GaAlN2 (space group P1), arsenic substituting for nitrogen (As_N) (site 3 of 6), 1 in 12 | PBEsol (remark: doubtful: it relaxed to a cell whose proportions differ from the given one's by over 8%) | calculated largest energy gap near the Fermi level 1.223 eV | calculated occupied-unoccupied gap 1.223 eV
K2Sb4S7 (space group C2/c) | HSE06@PBE | calculated largest energy gap near the Fermi level 2.196 eV | calculated occupied-unoccupied gap 2.196 eV
CaMnF4 (space group I4/mcm) | PBE | calculated largest energy gap near the Fermi level 2.324 eV | calculated occupied-unoccupied gap 2.324 eV
LiCaP (space group P31m), neutral Li vacancy, 27-atom cell | PBEsol | calculated largest energy gap near the Fermi level 1.283 eV | calculated occupied-unoccupied gap 0.000 eV